First-principles data

Compound, Functional, Remark, Thermochemical threshold energy at 0 K [eV]
polar dissociation of an isolated Mo(OH)₂ molecule to Mo(OH)⁺ and OH⁻ by electron impact, PBE0-D3(BJ)//ωB97X-D3(BJ), not checked against measurements, 10.15
ion-pair production in the gas phase (e + SiFClBr → SiFCl⁺ + Br⁻ + e), PBE0-D3(BJ)//ωB97X-D3(BJ), not checked against measurements, 8.94